Formula	Space group	System	Method	Remark	Result
2H-WSe2	-	Se vacancy paired with a Cl substitutional on Se (VSe–ClSe), 2H polytype, at the measured lattice, charge 0, C1 symmetry, local vibrational mode: the only one	r²SCAN	may lie within the host's longitudinal optical band	harmonic wavenumber 319 cm-1
amorphous InGaZnO_x (In/Ga/Zn molar ratio 1/4/1)	-	In atom (with a share of the trapped electrons; neighbours O at 2.17, 2.19, 2.29 and 2.32 Å; nearest metal Zn at 2.57 Å; 4.3 Å from the defect) at interstitial H (charge -1; as a hydroxyl; nearest metals Zn at 2.3 Å, Ga at 2.3 Å, In at 2.5 Å, Ga at 2.8 Å and Ga at 3.0 Å)	HSE06 on r2SCAN geometries	such values missed their lab check, which had only other elements; a learned potential made the glass; metals trap two of the electrons, and in HSE06 such forms are almost never as stable as charge +1	quadrupole coupling C_Q of ¹¹⁵In 410 MHz; field-gradient asymmetry η 0.34
gaseous Fe(CO)3(PH3)	-	name: tricarbonyl(phosphine)iron	G0W0@ωB97X-D3(BJ)//ωB97X-D3(BJ)	not checked against measurements; a ground state's spin is unsure	binding energy of occupied level 7 (counted from the highest, with levels of like energy grouped) 12.2 eV; binding energy of occupied level 8 (counted from the highest, with levels of like energy grouped) 14.0 eV; binding energy of occupied level 9 (counted from the highest, with levels of like energy grouped) 14.3 eV; binding energy of occupied level 10 (counted from the highest, with levels of like energy grouped) 14.8 eV; binding energy of occupied level 11 (counted from the highest, with levels of like energy grouped) 14.8 eV; binding energy of occupied level 12 (counted from the highest, with levels of like energy grouped) 15.2 eV
Hf0.5Zr0.5O2 in the polar orthorhombic phase (space group Pca2_1, No. 29) with uncompensated V_O on 1.56% of O sites	-	in-plane lattice fixed to the polar phase's (111) plane at 0% biaxial strain, most stable orientation of this phase, one Hf16Zr16O63 special quasirandom structure	GGA-PBEsol	not checked against measurements	computed band gap (counting any defect levels) 1.43 eV
Ta(110) with 0.8 Cl/nm² on the terrace	-	etch step *Ta + *Cl → TaCl(g) (the Ta is an adatom, and takes Cl from the terrace), surface unit cell of 1.23 nm²	rev-vdW-DF2//r2SCAN+rVV10	not checked against measurements; a higher saddle may lie on the way; its electronic state is in doubt; the open-shell product is less sure	overall barrier (largest rise from any state to a later one, desorption included) 7.04 eV
substitutional Sn at the Si site 0.4 Å below the Sc-terminated ScSi(010) surface	-	c < a < b setting	rev-vdW-DF2	-	height of Sn above the clean surface's top atoms 0.12 Å; displacement of Sn from the lattice site 0.52 Å; distance from Sn to the nearest Sc 2.82 Å; distance from Sn to the nearest Si 2.85 Å; Bader charge of Sn -1.04 e; largest displacement of a host atom 0.13 Å
cubic BN	F-43m	H interstitial at the perfect screw dislocation, Burgers vector 1/2⟨110⟩, line along ⟨110⟩, lowest-energy core found, one defect per 10.2 Å of dislocation line	dielectric-dependent r2SCAN hybrid on r2SCAN geometries	the same calculation in r2SCAN missed its lab check in Si	binding energy to the dislocation (positive if they attract, charge +1) 2.92 eV
amorphous InGaZnO_x (In/Ga/Zn molar ratio 3/1/1)	-	O atom (bonded to 4 In at 2.10 to 2.26 Å), pristine, quenched model 6	HSE06 on r2SCAN geometries	such values missed their lab check; a learned potential made the glass	quadrupole coupling C_Q of ¹⁷O 2.07 MHz
α-cristobalite SiO2 (101) with silanol number αOH = 4.9 nm⁻² (single silanols)	-	O atom (in C10H24N3O3W; bonded to 2 O) of the adsorbed product of the step O-W(NtBu)2(NMe2)* + O3 → O-W(NtBu)2(NMeCH2-OOOH)* (earlier: W(NtBu)2(NMe2)2 binds at O-H and loses NMe2 as HNMe2), θ = 0.61 nm⁻²	PBEsol ΔSCF on r2SCAN+rVV10 geometries	not checked against measurements; the product may have lower forms; less sure, as electrons probably drifted into a level that the hole pulls down	core-level O 1s binding-energy shift (relative to O bonded to 2 O in gaseous O3) -6.39 eV
amorphous ZrO2 film on amorphous Al2O3	-	O atom (bonded to 3 Zr at 2.00 to 2.21 Å; 4.8 Å from the defect's centre; 2.4 Å into the amorphous ZrO2 from the interface) at interstitial H (charge -1; 4.0 Å into the amorphous ZrO2 from the interface) in a stack	HSE06 ΔSCF	atoms' shifts narrowly missed their lab check; one small model of the interface; includes a wider rearrangement of the stack	core-level O 1s binding-energy shift (relative to the same atom without the defect) -0.52 eV
beta-Si3N4	P63/m	C on Si's site next to Hf on Si's site, net spin 1 μB at charge +1 and 0 μB at charge 0, in a metastable form at charge 0	HISS	this method missed its lab check	transition level above valence band (+1/0) 1.57 eV; transition level below conduction band (+1/0) 5.05 eV
a single Ru adatom on two layers of pseudomorphic Mo on Ru(0001)	-	-	RPBE	the same calculation in r2SCAN+rVV10 missed its lab check on metal adatoms; the adatom is partly embedded, or the surface buckles under it; the added element's arrangement is assumed	adsorption energy from the free atom (negative if bound) -5.467 eV
2-atom Mn cluster on CH3-terminated Si(111), with one CH3 per top-layer Si atom	-	lowest total energy among the structures sampled, no cluster-surface reaction	GGA-PBEsol	the same calculation in r2SCAN+rVV10 missed its lab check; may include a change of the surface itself; an atom lies within the surface; rests on an intact structure that is metastable against reacting with the surface	binding energy per atom against free atoms (positive if bound) 2.42 eV
non-crystalline In-Zn oxide of metal composition In:Zn = 5:1	-	O atom (of a hydroxyl; neighbours In at 2.14 Å (which has 4 O), In at 2.20 Å (5 O), In at 2.58 Å (6 O); H at 1.002 Å; 1.0 Å from the defect) at an O vacancy holding two H (charge +2; as one H on metal and a hydroxyl; the missing O was bonded to 3 In; nearest metals In at 1.9 Å, In at 2.2 Å, In at 2.7 Å, In at 3.1 Å and In at 3.3 Å)	LAK ΔSCF on r2SCAN geometries	a learned potential made the glass; without the cell's charged background, about 0.2 eV higher per unit of positive charge	core-level O 1s binding-energy shift (relative to its element's mean in the defect-free film) 1.47 eV
Pt(111)/wz-AlN(0001)/Pt(111) heterostructure under short-circuit conditions	-	8 cation planes thick, fcc Pt strained to fit the film, single domain, with 1/3 O added for each outermost cation at its top interface, at the top electrode	r2SCAN+rVV10	this method missed its lab check; an electrode reconstructed; an interface reacted; includes any change in the interface's bonding	change in the electron barrier on polarization switching (pointing away from the electrode minus toward it) 1.18 eV; effective screening length 0.040 Å
interstitial H near the Al2O3/Si(001) interface	-	0.1 Å into the Si from interface 1, the upper (001) face of Si against Al2O3, bonded to 1 O at charge +1, bonded to 1 Si at charge -1, Fermi level at the VBM of Si, against H2 molecules	r²SCAN	one site in one model; not checked against measurements	formation energy (charge +1) 0.43 eV; formation energy (charge 0) 0.74 eV; formation energy (charge -1) 1.17 eV
cubic Cu	Fm-3m	Br in an interstitial position (Br_i), p(Br2) = 1 bar, compound formation neglected	r²SCAN	not checked against measurements; the small cell strains the interstitial, raising its energy	log10 of the solubility in Br atoms per host atom (100 °C) -78.3; log10 of the solubility in Br atoms per host atom (400 °C) -44.9; log10 of the solubility in Br atoms per host atom (800 °C) -29.2
hydroxylated monoclinic HfO2(-111), with 2.3 terminal OH, 2.3 bridging OH and 2.3 H2O per nm²	-	one impact of a neutral 50 eV Ar atom, normal incidence aimed 1.16 Å from H and 1.18 Å from O, these being 0.2 Å above and 0.3 Å below the top respectively, slab at 0 K	r²SCAN	not checked against measurements; a longer run might end differently; one trajectory, not a mean	lasting energy change (of the relaxed slab and whatever left it, at rest, over the untouched slab and the free projectile) 1.06 eV
Pd(111) with 3.8 Cl/nm² on the terrace	-	etch step *PdCl + *Cl → PdCl2(g) (the Pd is an adatom, and takes Cl from the terrace), surface unit cell of 1.05 nm²	rev-vdW-DF2//r2SCAN+rVV10	not checked against measurements; its electronic state is in doubt; the open-shell product is less sure	reaction energy (to the separated products) 3.12 eV; desorption energy of the gaseous product 3.52 eV; desorption energy of the gaseous product (from its lowest adsorbed form found) 3.66 eV
O_i defect in amorphous In-Ga-Zn oxide, cation ratio In:Ga:Zn = 2:1:3	-	at a site where it rests at charge 0 as a peroxide ion, with O bonded to Zn at 1.98 Å, Zn at 2.06 Å, Zn at 2.07 Å, and O bonded to Zn at 1.92 Å, In at 2.20 Å, Fermi level at the conduction band minimum, against ½O2	r²SCAN	a learned potential made the glass; not checked against measurements, and a related check on crystals missed; a single hole may be bound too weakly; one site in one model	formation energy (charge -1) -0.04 eV
normal C–C bond with one extra F close to the SiO2/4H-SiC interface on the polar faces (model 4)	-	depth 1.1 Å in the 4H-SiC, SiO2 on Si-face (0001), interface 1	HISS	one site in one model; the passivant doesn't stay bonded at the defect; the defect moves or rebonds away from this site; not checked against measurements	binding energy (positive if bound) relative to a free F atom (charge 0 before and after) 1.72 eV; binding energy (positive if bound) relative to a free F atom (Fermi level at the VBM of 4H-SiC) 3.52 eV
gaseous Pd(C7H5O2)2 (C7H5O2 has SMILES O=c1cccccc1[O-])	-	from the crystal with space group P21/c, 4 formula units per primitive cell	rev-vdW-DF2	-	dipole moment 0.00 D; lowest harmonic wavenumber 24 cm-1; mean Pd-O bond length 1.988 Å
homogeneous gas-phase protolytic reaction between TiCl3F and HCl producing TiCl4 and HF	-	-	ωB97M-V//ωB97X-D3(BJ)	-	Eckart tunneling factor at the highest transition state (100 °C) 1.2; Eckart tunneling factor at the highest transition state (200 °C) 1.1; Eckart tunneling factor at the highest transition state (300 °C) 1.1; Eckart tunneling factor at the highest transition state (400 °C) 1.1
SiHI2 adsorbed on Si-terminated CoSi2(111) precovered with 3.4 acac per nm²	-	1.49 nm² cell, acac: acetylacetonate	rev-vdW-DF2	a pose with a barely broken bond is lower; an adsorbed state may be short-lived; the layer has a lower arrangement that the search missed	net Bader charge on the adsorbate -0.43 e; work function change on adsorption 0.40 eV; highest harmonic wavenumber of the adsorbate 2275 cm-1